Simulation summary

Formula  System  Method  Remark  Electron Schottky barrier height at the metal/oxide interface [eV]
amorphous Al2O3 film with W(110) top and bottom electrodes  interface number 2  HSE  one small model of the interface; this method failed its lab check  1.46